First-principles data

Calculations on the reaction O-H* + SnCl4 → O-SnCl3* + HCl on methylated amorphous SiO2 with 2.8 × 10¹⁴ Si-CH3/cm² and 1.4 × 10¹⁴ OH/cm² (SiOCH model) (1.45 nm² supercell) with r²SCAN+rVV10 (remark: this method missed its lab check on barriers; one patch of a glass that a learned potential made; the slab may have a lower form) yield a transition-state energy relative to the adsorbed state of 0.79 eV and a transition-state energy relative to the separated reactants of 0.21 eV.

With HSE06-D3(BJ)//r²SCAN+rVV10, we obtain for the etch step (*Si)GeH2F + HCl(g) → *SiH + GeH2ClF(g) (HCl breaking the last Ge-Si back bond) on (111) surface of silicon with every outermost atom terminated by a single hydrogen atom (1.15 nm² surface cell) (remark: r2SCAN+rVV10 missed its lab check on barriers) a ΔE‡ relative to the adsorbed reactants of 1.63 eV, a transition-state energy relative to the separated reactants of 1.29 eV and a reverse activation barrier with respect to the adsorbed final state of 1.65 eV.